| crystal | space group | case | theory | remark | result |
|---|---|---|---|---|---|
| TeSe | I4/mmm | (112) surface, ending in TeSe over TeSe | r2SCAN+rVV10 | - | mean tensile surface stress (τ11 + τ22)/2 0.3 N/m |
| 6H-perovskite Ba3MgSb2O9(10-12) slab | - | terminated by 2 O over a half-occupied layer of Ba4O2, O, Sb and BaO, from the bulk band edges | r²SCAN | - | electron affinity (EA) 2.03 eV |
| ZrSnTe | P4/nmm, No. 129 | neutral vacant tellurium site, under tellurium-rich conditions | r²SCAN | - | unrelaxed defect formation energy 3.48 eV; change in total magnetic moment 0.0 μ_B |
| Cs4Zn3F10(010) slab | Cmce, No. 64 | terminated by CsF over Zn, from the bulk band edges | r²SCAN | - | valence band maximum below the vacuum level 5.98 eV |
| chalcopyrite ZnSnP2 | I-42d, No. 122 | vacant tin site | r2SCAN with HSE06 band edges | further charges may be stable | no-phonon line energy for electron trapping by the defect in charge state +1 1.40 eV; lattice relaxation energy for electron capture by the +1 charge state 0.37 eV; mean phonon energy of the q → q − 1 electron-capture transition with q = +1 22 meV; lower-bound Huang-Rhys factor for capture of an electron by the defect with charge +1 17.2; classical NMP barrier (e⁻ capture, initial charge state +1) 0.71 eV; luminescence band maximum for radiative capture of an electron by the defect with charge +1 1.02 eV |
| α-quartz SiO2 | P3_221, No. 154 | sodium–carbon complex (Na_i–C_O) | HSE | - | (−/0) acceptor level above the valence band 4.34 eV; (−/0) acceptor level below the conduction band 3.45 eV |
| chalcopyrite Ga2SbAs | - | vacant antimony site | r2SCAN+rVV10 with HSE06 band edges | - | (−/+) transition level above the valence band 0.42 eV; (−/+) transition level below the conduction band 0.65 eV; (2−/−) double acceptor level above the valence band 0.46 eV; (2−/−) double acceptor level below the conduction band 0.61 eV; (3−/2−) triple acceptor level above the valence band 0.48 eV; (3−/2−) triple acceptor level below the conduction band 0.59 eV |
| BaSO4 | Pnma | (001) surface, ending in O over O and Ba, from the bulk band edges | r²SCAN | - | valence band maximum below the vacuum level 7.26 eV |
| Ca2RhPtZn | Imm2 | (011) surface, ending in half a plane of Zn over Pt and, on the other side, ending in half a plane of Zn over Rh | r²SCAN | - | mean specific surface energy 1.15 J/m^2; average tensile surface stress (τ11 + τ22)/2 0.6 N/m |
| La2MgMnO6 | R-3, No. 148 | Mg and Mn on each other's sites, charge: 0 | r2SCAN+U | - | energy cost of swapping two nearby atoms 1.62 eV |
| 4H-SiC | - | silicon–nitrogen complex (Si_C–N_C) | HSE | at or just beyond a band edge in HSE06 | (+/2+) double donor level above the valence band -0.04 eV; (+/2+) double donor level below the conduction band 3.18 eV |
| Ba4In2Te2S5(101) slab | P4/mbm, No. 127 | terminated by a half-occupied layer of S over S and BaInS, from the bulk band edges | HSE | - | valence band maximum below the vacuum level 5.57 eV |
| Ca2(C2O4)Cl2·2H2O(110) slab | C2/m, No. 12 | terminated by Ca over OH, from the bulk band edges | r²SCAN | - | valence band maximum below the vacuum level 6.59 eV |
| BaB2O4 | R-3c | (10-110) surface, ending in O over BO | r²SCAN | - | theoretical surface gap 4.23 eV |
| Ti2Ta2C3 | C2/m | (001) surface, ending in Ti over C | r²SCAN | - | surface relaxation Δz of the outer Ti atoms (relative to the slab center, outward positive) -0.14 angstrom |
| V2MoFe | Fm-3m | (111) surface, ending in Mo over V | r²SCAN | - | E_vac − EF 3.85 eV |